With HSE06 hybrid DFT, we obtain for interstitial hydrogen in amorphous indium tin oxide (In:Sn = 9:1) (153-atom sample no. 2) (remark: a learned potential made the glass; the activation energy is too high, to judge by measurements on In-Ga-Zn oxides) a long-range migration barrier from the deepest site (charge +1) of 1.08 eV.

Calculations on interstitial H in amorphous InGaZnO4 of low density (4.75 g/cm³) (168-atom sample no. 4) with r2SCAN meta-GGA (remark: a learned potential made the glass; the activation energy is too high, to judge by measurements) yield a long-range migration barrier from the deepest site (charge +1) of 1.22 eV.